Within HSEsol, MgZn5O6 (P-3m1) (at 12 GPa) is found to have a calculated smallest valence-to-conduction band gap at the same k-point of 3.452 eV. GeSi3 (P-6m2) was studied in HSE06, where its calculated smallest valence-to-conduction band gap at the same k-point equals 1.344 eV.